{"compound": "LiSrGaN₂", "space_group": "#12", "method": "r²SCAN", "C44 [GPa]": 61.8, "C55 [GPa]": 66.6, "C66 [GPa]": 78.7, "C15 [GPa]": 0.3, "C25 [GPa]": 4.1, "C35 [GPa]": -10.4}
{"compound": "ScW₃B₄", "space_group": "#25", "method": "r²SCAN", "average Bader charge of Sc [e]": 1.51, "average Bader charge of W [e]": 0.68, "average Bader charge of B [e]": -0.89}
{"compound": "Hf4ZrCu", "space_group": "P4/mmm", "method": "r²SCAN", "interband ε2 at 0.5 eV": 67, "interband ε2 at 0.75 eV": 58, "interband ε2 at 1 eV": 42, "interband ε2 at 1.25 eV": 38, "interband ε2 at 1.5 eV": 30, "interband ε2 at 2 eV": 16}
{"compound": "Mg(H₂PO₄)₂·2H₂O", "space_group": "#14", "method": "r²SCAN+rVV10", "C46 [GPa]": -3.3}
{"compound": "Eu(SeO₃)Cl", "space_group": "#62", "method": "r²SCAN shifted to the HSE06 gap", "real part of the refractive index for E ∥ a at 589 nm": 1.91, "n (E ∥ b, λ = 589 nm)": 1.91, "refractive index along the c axis at 589 nm": 2.05}
{"compound": "Zr₉Co₂P₄", "space_group": "#127", "method": "r²SCAN", "Zr 4d partial density of states at the Fermi level per eV per Zr atom": 0.72, "Co 3d partial density of states at the Fermi level per eV per Co atom": 0.41, "P 3p partial density of states at the Fermi level per eV per P atom": 0.074}
{"compound": "Ta₂Ru₅P", "space_group": "#55", "method": "r²SCAN", "plasma energy [eV]": 2.71, "Fermi-surface rms average of vF [×10⁵ m/s]": 3.53, "ρλ [×10⁻¹⁶ Ω m²]": 24.6, "ωp,min [eV]": 2.34, "maximum plasma energy ħω_p [eV]": 2.96, "figure of merit ρλ along the optimal transport axis [×10⁻¹⁶ Ω m²]": 21.8}
{"compound": "KTlSO₄", "space_group": "#11", "method": "r²SCAN", "enthalpy of formation [eV per atom]": -1.69}
{"compound": "CeZn₂Al₂", "space_group": "#139", "method": "r²SCAN", "plasma energy [eV]": 3.47, "Fermi-surface rms average of vF [×10⁵ m/s]": 5.09, "ρλ [×10⁻¹⁶ Ω m²]": 22.0, "ωp,min [eV]": 3.14, "maximum plasma energy ħω_p [eV]": 3.62, "figure of merit ρλ along the optimal transport axis [×10⁻¹⁶ Ω m²]": 20.5}
{"compound": "Y₂Pd₃PtGe₄", "space_group": "#115", "method": "r²SCAN", "interband ε2 at 3 eV": 8.6, "interband ε2 at 5 eV": 7.6}
{"compound": "La₈CoZn₂", "space_group": "#12", "method": "r²SCAN", "dNN(La–Co) [Å]": 3.04, "dNN(La–Zn) [Å]": 3.04}
{"compound": "C₁₆H₃₂Co₃N₆O₁₆S₂", "space_group": "#2", "method": "r²SCAN+rVV10", "energy above the hull (EAH) [meV atom⁻¹]": 156, "atomisation energy per atom [eV per atom]": 4.51, "crystallographic density Dx [g/cc]": 2.16}
{"compound": "La6AgAl5", "space_group": "Cmmm", "method": "r²SCAN", "bulk resistivity times mean free path along the axis where the product is largest [×10⁻¹⁶ Ω m²]": 30.1}
{"compound": "palladium dioxide", "space_group": "#164", "method": "HSE06", "computed bandgap energy [eV]": 2.46}
{"compound": "Pd₈Au₂Se", "space_group": "#44", "method": "HSE06", "computed bandgap energy [eV]": 0.00}
{"compound": "Ba₄Sr₂Pd", "space_group": "#12", "method": "r²SCAN", "incompressibility [GPa]": 11}